Simulation summary

Crystal  Symmetry  Case  Theory  Remark  Average outward displacement of the defect's nearest neighbors [angstrom]  max. displacement of host atoms [angstrom]
Cr2FeAl  F-43m  neutral Fe-on-Cr antisite (next to 4 Al and 4 Cr), 32-atom cell  DFT (PBEsol)  doubtful  -0.013  0.050
CaCrF6  R-3  neutral Ca vacancy, 32-atom cell  DFT (r2SCAN)  -  0.083  0.107
Sc6Sn2Ge  P31m  neutral Sn-on-Sc antisite (12-fold site), 27-atom cell  DFT (r2SCAN)  -  0.007  0.268
Au₈Ca₃Sn₃  P1̄  neutral Au-on-Sn antisite (8-fold site), 28-atom cell  DFT (r2SCAN)  -  0.015  0.142
CoCuSnBi  P3m1  neutral Bi vacancy, 36-atom cell  DFT (r2SCAN)  -  0.051  0.167
AlClH₄Na₂O₄  P4/nmm  neutral Na vacancy, 48-atom cell  DFT (PBEsol)  -  0.184  0.205
Ag₃Pd  P6₃/mmc  neutral Pd vacancy, 24-atom cell  DFT (r2SCAN)  -  -0.017  0.019
AlMoN₂Ta₂  P2₁/m  neutral N vacancy (next to 1 Mo and 5 Ta), 24-atom cell  DFT (r2SCAN)  -  -0.041  0.127
C₄NO₃Ti₈  R3̄m  neutral Ti vacancy (next to 3 C, 1 N and 2 O), 32-atom cell  DFT (r2SCAN)  -  0.085  0.110
AgCu₄Ti₃  Pmm2  neutral Cu vacancy (next to 4 Ag, 6 Cu and 2 Ti), 32-atom cell  DFT (r2SCAN)  -  -0.010  0.129
Fe₄Pt₅  I4/mmm  neutral Fe vacancy, 27-atom cell  DFT (r2SCAN)  -  -0.012  0.105
AlGaP₂  Pmm2  neutral P-on-Al antisite (site 1 of 2), 48-atom cell  DFT (r2SCAN)  -  0.045  0.051
Hf₄S₃Se₅  Pm  neutral Se vacancy (site 2 of 5), 24-atom cell  r2SCAN+D3(BJ)  -  0.050  0.054
Sc3C2Sb  P63/mmc  neutral Sb vacancy, 36-atom cell  DFT (r2SCAN)  -  -0.001  0.056
Al₃Hf₂Ni  P6₃/mmc  neutral Ni vacancy, 36-atom cell  DFT (r2SCAN)  -  0.004  0.044
CuNbPt  P6̄m2  neutral Nb vacancy, 36-atom cell  DFT (r2SCAN)  -  -0.046  0.224
In5Al2As4Sb3  Cm  neutral As-on-Sb antisite (next to 4 In), 28-atom cell  DFT (r2SCAN)  -  -0.132  0.153
Ga3Al5P8  R3m  neutral Ga vacancy (site 1 of 3), 48-atom cell  DFT (r2SCAN)  -  -0.110  0.119
K4NaAt5  R-3m  neutral At-on-K antisite (site 2 of 2), 30-atom cell  DFT (r2SCAN)  -  0.127  0.495
AlGa₄In₃N₈  R3m  neutral In vacancy (site 3 of 3), 48-atom cell  DFT (r2SCAN)  -  0.068  0.205
Ge₈MoNb₂Ta  Pm  neutral Ge vacancy (site 6 of 8), 24-atom cell  DFT (r2SCAN)  -  -0.027  0.149
Cu₂RhTa  I4̄m2  neutral Cu vacancy (site 2 of 2), 36-atom cell  DFT (r2SCAN)  -  -0.019  0.086
S₃Se₅Ta₂W₂  P3m1  neutral Se-on-W antisite (site 1 of 2), 48-atom cell  r2SCAN+rVV10  -  0.105  0.181
GeSi₂Ti₃Zr₃  P31m  neutral Ti vacancy, 27-atom cell  DFT (r2SCAN)  -  -0.017  0.178